Calculated properties

crystal; space group; system; functional; remark; isotropic component of the ¹⁷⁷Hf hyperfine tensor [MHz]; axial part (A∥ − A_iso)/2 of the ¹⁷⁷Hf hyperfine tensor [MHz]
polar orthorhombic hafnium dioxide; Pca2₁; lanthanum-for-hafnium substitution adjacent to a lanthanum-for-hafnium substitution (La(Hf)–La(Hf)), charge -1, spin 1/2, about C1 symmetry, nucleus: Hf with 7 O at 1.99 to 2.23 Å, 2.2 Å from the atom with the most spin; HSE; "this charge is never the stable one; the defect's images may have set the spin's place; the electron may be partly the host's own; the isotropic part lacks core polarization"; -24.1; -0.80